Simulation summary

LaAlSi2 (#164) by HISS+SOC => density of states within about 0.2 eV of the Fermi level 0.232 states/eV per atom
V2Ni3(001) surface (#63), 8.2 Å film by r2SCAN+rVV10 (remark: doubtful: it includes the strain energy of another functional's geometry) => surface energy 2.76 J/m2
Nb2Mo (I4/mmm), (001) surface, 19.4 Å film by r2SCAN+rVV10 => density of states within about 0.2 eV of the Fermi level 0.931 states/eV per atom
SnSi4 (Imma) by r²SCAN => computed widest gap near the Fermi level 0.216 eV, computed gap between filled and empty levels 0.216 eV
TbPtP (#187) by PBEsol+SOC => net moment 1.98 μB/atom
Heusler TiCo2Al, Cu dopant on a Co site (Cu_Co), 1 in 16 by r2SCAN+rVV10 => density of states within about 0.4 eV of the Fermi level 0.355 states/eV per atom, net spin moment of the cell 9.995 μB, largest spin moment on one atom 1.022 μB
ScZrFeGe2 (#12) by MACE-MPA-0 (machine-learned potential) => volume 17.1 Å³/atom
ZrB2 (P-3m1), Mo substituting for Zr, 1 in 18 by r2SCAN+D3(BJ)-ATM => density of states within about 0.4 eV of the Fermi level 0.147 states/eV per atom
SrPdIn4 (#11), Ni dopant on a Pd site (Ni_Pd), 1 in 4 by SOGGA => density of states within about 0.4 eV of the Fermi level 0.406 states/eV per atom
Cr2B (#140), C dopant on a B site (C_B), 1 in 8 by r2SCAN-L (remark: doubtful: it includes the strain energy of another functional's geometry) => substitution energy 1.02 eV
YSc4GaN6 (#10), C dopant on a N site (C_N) (site 4 of 4), 1 in 12 by AM05 (remark: doubtful: it includes the strain energy of another functional's geometry) => substitution energy 4.27 eV
BaMg6Ga4 (#187), neutral antisite Mg on the Ga sublattice (Mg_Ga) (9-fold site), 33-atom cell, from the pure elements by PET-MAD-S 1.6 (machine-learned potential) => defect formation energy 1.61 eV
SiGe (P21/m) by mTASK => computed widest gap near the Fermi level 1.316 eV, computed gap between filled and empty levels 1.316 eV; vs lab value: Si0.5Ge0.5 (alloy, amorphous): optical gap 1.45 eV (film, hydrogenated a-Si,Ge:H, about 50 at.% Ge, glow discharge, Tauc plot)
YbBr2 (#58) by TASK (remark: 4f levels left out) => computed smallest direct gap 6.884 eV
La12Y3Sc (P4/mmm), neutral Y-on-La antisite (site 5 of 5), 32-atom cell, from the pure elements by r²SCAN => defect formation energy 0.09 eV
Y2ZrSb3 (#139), Bi dopant on a Sb site (Bi_Sb) (next to 2 Y and 4 Zr), 1 in 15 by r²SCAN => lattice constant a 4.306 Å, lattice constant c 18.21 Å, mean distance from the doped site to its 6 nearest neighbours 3.147 Å, change in volume per atom 0.501 %
Nb3W3Al2 (#155) by PET-OMAD-S (machine-learned potential) => bulk modulus 191 GPa
Tl2HfCl4IBr (#8) by GGA-PBEsol => density 5.727 g/cm³, mean distance to the nearest neighbour 2.685 Å, lattice constant a 12.98 Å, lattice constant b 7.003 Å, lattice constant c 7.139 Å, β of the conventional cell 123.2 °
Pt2Al3 (#164), In dopant on a Pt site (In_Pt), 3.57% In by optB88-vdW => density of states within about 0.4 eV of the Fermi level 0.170 states/eV per atom
Ra2PdO3(001) surface (#71), 13.5 Å film by HSE12s (remark: doubtful: this k-mesh is coarse for a metal) => electron affinity 1.09 eV
fergusonite YNbO4 (#15), Ga dopant on a Nb site (Ga_Nb), 1 in 4 by GGA-PBEsol => net spin moment of the cell 2 μB, largest spin moment on one atom 0.438 μB
PtCu3Zn (C2/m) by GGA-PBEsol => density of states within about 0.2 eV of the Fermi level 0.332 states/eV per atom
Ca4AuAg2 (#166), Cd dopant on an Ag site (Cd_Ag), 1 in 8 by r²SCAN => density of states within about 0.4 eV of the Fermi level 0.666 states/eV per atom
Rb2VCl5Br (I4mm), In substituting for V, 1 in 4 by MACE-MPA-0 (machine-learned potential) => substitution energy 0.93 eV
RbLiSe(100) surface (#129), 20.5 Å film by GGA-PBEsol => surface energy 0.38 J/m2
CuAl5(110) surface (#47), 4.5 Å film by HSE => computed band gap 0.00 eV
Cs2KIrH6(110) surface (#225), 12.4 Å film by GGA-PBEsol => surface energy 0.32 J/m2
Cd2SeTe(010) surface (#8), 6.7 Å film by r²SCAN => ionization energy 5.80 eV
BaAlSiF (P4/nmm) by r²SCAN => lattice constant a 4.209 Å, lattice constant c 9.846 Å, density 4.024 g/cm³, mean distance to the nearest neighbour 2.596 Å, shortest distance between two atoms 2.564 Å
BaPtZn(11-20) surface (#187), 8.8 Å film by MACE-MPA-0 (machine-learned potential) => surface energy 0.62 J/m2
MnNi2 (#141) by r²SCAN => lattice constant a 3.546 Å, lattice constant c 21.96 Å, density 8.292 g/cm³, mean distance to the nearest neighbour 2.495 Å, shortest distance between two atoms 2.489 Å
Y5TeSe5 (#12) by SevenNet-0 (machine-learned potential) => energy of formation -1.76 eV/atom